Calculations on Mo segregated at the Σ5 (210)[001] symmetric tilt grain boundary in fcc Ir (area per solute atom of 0.83 nm²) with r2SCAN (remark: not checked against measurements; the fracture surfaces are metastable) yield a free-surface segregation energy from a substitutional site in bulk Ir (negative if bound) (solute at its most stable site on either fracture surface) of -0.19 eV.